## underdense amorphous InGaZnO4 of density 5.24 g/cm³, O atom (of a hydroxyl; neighbours Zn at 2.12 Å (which has 4 O), In at 2.29 Å (5 O), In at 2.60 Å (6 O); H at 0.986 Å; 0.99 Å from the defect) at interstitial H (charge +1; as a hydroxyl; nearest metals Zn at 2.6 Å, Zn at 2.6 Å, In at 2.8 Å, In at 2.9 Å and Ga at 3.2 Å), 1 eV broadening, energy scale calibrated to ZnO's measured peak
r2SCAN with half a core hole results
remark: such values missed their lab check; a learned potential made the glass
photon energy at which the O K-edge absorption cross section first reaches 0.25 Mb: 532.74 eV
O K-edge XAS centroid (528–548 eV): 539.51 eV
1st peak energy in O K-XANES (of 3 peaks): 535.0 eV
energy of the 2nd of 3 maxima in the oxygen K-edge X-ray absorption spectrum: 537.4 eV
O K-edge absorption peak energy (3rd of 3 peaks): 539.6 eV